Calculated properties

spinel N4Sn3 (Fd-3m) was studied in PBEsol+D3(BJ) (remark: doubtful: it includes the strain energy of another functional's geometry), where its total energy with respect to the I-43d structure equals -179.4 meV/atom. Within GGA-PBE, orthorhombic O4VZr (Pmc2_1) (FM spin arrangement) is found to have a DOS near E_F (about ±0.4 eV) of 0.192 states/eV per atom, a spin polarisation near the Fermi level of 88.15 % and a largest on-site spin moment of 1.140 μ_B. InSc2N3 (I4/mmm) (on the lattice of YSc2N3) was studied in GGA-PBE, where its mean nearest-neighbor separation equals 2.260 angstrom and its average nearest-neighbor distance at the 6-coordinate In site equals 2.358 angstrom. Within PBE+D3(BJ), hexagonal NbSe4W (P-6m2) (-1.2% (0001) biaxial strain) is found to have a DOS near E_F (about ±0.2 eV) of 0.455 states/eV per atom, a strain energy per atom of 3.998 meV/atom and a mean in-plane stress (negative in compression) of -2.657 GPa. Within LDA, rhombohedral Hf3N2 (R3m) is found to have a DOS near E_F (about ±0.2 eV) of 0.602 states/eV per atom. Within LDA, rhombohedral CuFeMn2Sb2 (R3m) is found to have a net magnetic moment μ of 1.17 Bohr magnetons per atom. Within r2SCAN+rVV10, orthorhombic CO4Si (Cmmm) is found to have an enthalpy of formation of -1.05 eV per atom. Within GGA-PBEsol, a 2D sheet of Bi3S6Sb (remark: doubtful) is found to have a conduction band minimum below the vacuum level of 5.34 eV. Within GGA-PBEsol, Ge2SiN4 (Cc) (-4.5% biaxial strain in the (010) plane) is found to have a maximum first-shell Si–neighbour separation r_max of 1.745 angstrom and a strain perpendicular to the (010) plane of 2.755 %. Within PBE0@PBE, antifluorite K2Se is found to have a computed band-gap energy of 3.91 eV. WMoIrPt (Pmm2) (+2% uniaxial strain along [001]) was studied in SCAN (remark: doubtful), where its strain energy per atom equals 9.680 meV/atom. A 2D sheet of PtSnTe4 was studied in rSCAN, where its electron work function equals 4.90 eV. Within WC, a 2D sheet of BiGaTe3 (remark: doubtful) is found to have a conduction band minimum below the vacuum level of 4.11 eV. hexagonal CaNi5 (P6/mmm) was studied in LDA (remark: doubtful), where its enthalpy of formation equals -0.12 eV per atom. YRe2SiC (Cmcm) (at 8 GPa) was studied in MACE-MPA-0 (machine-learned potential) (remark: doubtful: it relaxed to a cell whose proportions differ from the given one's by over 8%), where its V/N equals 15.0 Å3/atom. rhombohedral Bi2FeO6Sc (R3) (+2% (0001) biaxial strain) was studied in GGA-PBEsol (remark: not the ground state), where its strain perpendicular to the (0001) plane equals -1.507 %.